| Compound | Space group | System | Theory | Remark | Result | lab value |
|---|---|---|---|---|---|---|
| Mg10Ge3O16 | R-3m | no spin | r2SCAN | - | ΔH_f -2.7 eV per atom | - |
| Be3Li4O5 | C2 | - | r2SCAN | - | mass per unit volume 2.50 g cm⁻³; energy above the convex hull of competing phases 99 meV atom⁻¹; atomization energy per atom 5.05 eV per atom | - |
| GaTaC | P3m1 | - | r2SCAN | - | mass per unit volume 11.03 g cm⁻³; atomization energy per atom 6.41 eV per atom; DOS(E_F) 0.217 per eV per atom | - |
| SnLa3 | I-4 | no spin | r2SCAN | - | ΔH_f -0.5 eV per atom | - |
| Re2Mo2H3(0001) surface | P-3m1 | - | r2SCAN | - | surface formation energy 2.2 J/m² | - |
| Pd2CoHf | P4/mmm | double counting: fixed, bands: r2scan, kelvin: 600 | r²SCAN+DMFT at 600 K with a fixed double counting | - | minimum of the magnetic-ion character at the VBM and at the CBM (DMFT, 0 if gapless or if the gap is set by a wide band) 0.00 % | - |
| CuO (copper(II) oxide) | Cccm | - | r²SCANh | - | ΔH_f -0.7 eV per atom | CuO (tenorite, C2/c): formation enthalpy = -37.6 kcal/mol, or -0.815 eV/atom (298 K) |
| RhRu3(10-11) surface | P6_3/mmc | - | PBEsol | - | E_vac − E_F 5.0 eV | - |
| BaHg2(AsO4)2 | C2/m | - | r2SCAN | - | bulk elastic modulus 44 GPa | - |
| VBaSe4 | P31c | no spin | r2SCAN | - | ΔH_f -1.2 eV per atom | - |
| SrGa2GeN4 | Ama2 | - | r2SCAN | - | magnetic moment 0.0 μ_B/atom | - |
| CrMn2S3 | Ibam | - | r2SCAN | - | volume per atom 20 Å^3/atom | - |
| VThO4 | I4_1/a | - | HSE06 | the magnetic order is undecided | maximum atomic magnetic moment μ_max 0.74 μB; magnetisation μ_0M 0.15 T; ferromagnetic stabilization energy relative to the lowest competing magnetic order 0.0 meV per magnetic atom | - |
| Mo2HfO6 | Pbcn | - | r2SCAN | - | ΔH_f -2.6 eV per atom | - |
| WCs4S5 | P2_1/m | - | r2SCAN | - | ΔH_f -1.2 eV per atom | - |
| AlSn3Sb3 | P3m1 | - | r²SCAN+rVV10 | - | volume per atom 30 Å^3/atom | - |
| CoBiSrSbO6 | Pbca | - | r²SCAN+U | - | theoretical minimum direct band gap 3.21 eV | - |
| CdAg2GeTe4 | I-42m | - | r²SCAN+rVV10 | without spin-orbit coupling | theoretical electronic band gap 0.1 eV | - |
| spinel cadmium chromium selenide | - | - | r²SCAN+rVV10 | - | mass per unit volume 5.68 g cm⁻³; energy above the convex hull of competing phases -26 meV atom⁻¹; atomization energy per atom 3.63 eV per atom | density = 5.68 g/cm³ (spinel) |
| Mn11Mo2Ti6 | P-6m2 | double counting: fixed, bands: pbesol, kelvin: 300 | PBEsol+DMFT at 300 K with a fixed double counting | - | minimum of the magnetic-ion character at the VBM and at the CBM (DMFT, 0 if gapless or if the gap is set by a wide band) 0.00 % | - |
| InScN | P3m1 | - | r2SCAN | - | magnetic moment 0.0 μ_B/atom | - |
| GaCuMn2(102) surface | P4/mmm | - | r2SCAN | - | surface formation energy 1.3 J/m² | - |
| Ge3SiO8 | Cmmm | - | HSEsol | - | magnetic moment 0.0 μ_B/atom | - |
| MnY4N5 | I4/m | - | r2SCAN | - | ΔH_f -1.6 eV per atom | - |
| CuNi3O4 | I4/mmm | - | r²SCAN+U | - | magnetic moment 0.0 μ_B/atom | - |
| Fe4Zr4Ge7 | I4/mmm | double counting: fixed, kelvin: 600 | PBEsol+DMFT at 600 K with a fixed double counting, paramagnetic | - | band gap of the paramagnetic state from DMFT 0.0 eV; DMFT mass enhancement 2.00; DMFT electronic specific heat coefficient per formula unit 77.3 mJ/(mol K²); maximum single-axis long-lived local moment of the paramagnetic phase from DMFT 0.90 μB; largest single-axis instantaneous local moment from dynamical mean-field theory 1.93 μB | - |
| WSeF2 | P2/m | - | r²SCAN+U+rVV10 | - | volume per atom 22 Å^3/atom | - |
| FeMoO3 | P-1 | - | r²SCAN+U | - | theoretical electronic band gap 1.1 eV | - |
| VMnCuSe4 | Pm | - | r²SCAN+rVV10 | - | ΔH_f -0.7 eV per atom | - |
| IrHfBa2O6 | P-3m1 | - | r2SCAN | - | mass per unit volume 8.67 g cm⁻³; energy above the convex hull of competing phases 44 meV atom⁻¹; atomization energy per atom 6.17 eV per atom; DOS(E_F) 0.36 per eV per atom | - |
| SnSb2Se3S | P2_1/m | - | r²SCAN+rVV10 | - | theoretical electronic band gap 0.9 eV | - |
| Ga3AuO6 | P2/m | - | r2SCAN | - | ΔH_f -1.6 eV per atom | - |